Within ωB97M-V/SMD//B3LYP-D4, the second transition state in the aqueous cleavage of the Ge-Ge bond of Ge(OGeH3)3-GeH3 (a cluster model of germanium under its native oxide) by OH⁻ (3 further explicit waters, etchant at 1 mol/L, associative path; at this point: Ge-Ge breaks) is found to have a Ge-Ge Wiberg bond order (bond to the leaving group) of 0.18, an IAO partial charge of the central Ge of 1.67 e and an intrinsic atomic orbital (IAO) charge of the departing germanium of -0.34 e.
Within ωB97M-V/SMD//B3LYP-D4, the second transition state in the aqueous cleavage of the Ge-Ge bond of GeHF2-GeH3 (a cluster model of germanium) by HF2⁻ (3 further explicit waters, etchant at 1 mol/L, associative path; at this point: Ge-F forms and 2 H transfers) is found to have a Ge-Ge Wiberg bond order (bond to the leaving group) of 0.90, an IAO partial charge of the central Ge of 1.18 e, an intrinsic atomic orbital (IAO) charge of the departing germanium of 0.22 e and a WBI of the forming Ge–F bond of 0.30.
the first intermediate in the aqueous cleavage of the Ge-Ge bond of GeH2(GeH3)-GeH3 (a cluster model of germanium) by F⁻ with NH4⁺ (3 further explicit waters, etchant at 1 mol/L, its parts already together, direct path with no adduct; at this point: with the bond broken and a new group on the center) was studied in ωB97M-V/SMD//B3LYP-D4, where its Ge-Ge Wiberg bond order (bond to the leaving group) equals 0.08, its IAO partial charge of the central Ge equals 0.66 e, its intrinsic atomic orbital (IAO) charge of the departing germanium equals -0.32 e and its Ge-F Wiberg bond order (new bond) equals 0.47.
the first intermediate in the aqueous cleavage of the Ge-Ge bond of GeF3-GeH3 (a cluster model of germanium) by F⁻ (3 further explicit waters, etchant at 1 mol/L, associative path; at this point: adduct) was studied in ωB97M-V/SMD//B3LYP-D4, where its Ge-Ge Wiberg bond order (bond to the leaving group) equals 0.90, its IAO partial charge of the central Ge equals 1.48 e and its intrinsic atomic orbital (IAO) charge of the departing germanium equals 0.27 e.
the first transition state in the aqueous cleavage of the Ge-Ge bond of GeH2(GeH3)-GeH3 (a cluster model of germanium) by H3PO4 (3 further explicit waters, etchant at 1 mol/L, direct path with no adduct; at this point: Ge-O forms, Ge-Ge breaks and H transfer) was studied in ωB97M-V/SMD//B3LYP-D4, where its Ge-Ge Wiberg bond order (bond to the leaving group) equals 0.07, its IAO partial charge of the central Ge equals 0.64 e, its intrinsic atomic orbital (IAO) charge of the departing germanium equals -0.39 e and its WBI of the forming Ge–O bond equals 0.57.
the second transition state in the aqueous oxidation of the Ge-Ge bond of Ge(GeH3)(SiH3)(OH)-GeH3 (a cluster model of SiGe) by H2O2 (3 further explicit waters, etchant at 1 mol/L, multistep oxidation; at this point: Ge-O forms, Ge-Ge breaks, O-O breaks and H transfer) was studied in ωB97M-V/SMD//B3LYP-D4, where its Ge-Ge Wiberg bond order (bond to the leaving group) equals 0.66, its IAO partial charge of the central Ge equals 0.62 e and its intrinsic atomic orbital (IAO) charge of the departing germanium equals 0.13 e.
Within ωB97M-V/SMD//B3LYP-D4, the first transition state in the aqueous oxidation of the Ge-Ge bond of GeHF2-GeH3 (a cluster model of germanium) by H2O2 (3 further explicit waters, etchant at 1 mol/L, multistep oxidation; at this point: Ge-O forms and 2 H transfers) is found to have a Ge-Ge Wiberg bond order (bond to the leaving group) of 0.92, an IAO partial charge of the central Ge of 1.12 e, an intrinsic atomic orbital (IAO) charge of the departing germanium of 0.25 e and a WBI of the forming Ge–O bond of 0.44.
Within ωB97M-V/SMD//B3LYP-D4, the first transition state in the aqueous oxidation of the Ge-Ge bond of Ge(GeH3)(OH)2-GeH3 (a cluster model of germanium) by HOCl (3 further explicit waters, etchant at 1 mol/L, multistep oxidation; at this point: Ge-O forms and 3 H transfers) is found to have a Ge-Ge Wiberg bond order (bond to the leaving group) of 0.92, an IAO partial charge of the central Ge of 0.91 e, an intrinsic atomic orbital (IAO) charge of the departing germanium of 0.25 e and a WBI of the forming Ge–O bond of 0.29.